First-principles data

[DFT (r2SCAN)] Cu3AgGe2Se2Te4 in P1: mean nearest-neighbour (NN) distance of copper for a coordination number of 4 = 2.532 Å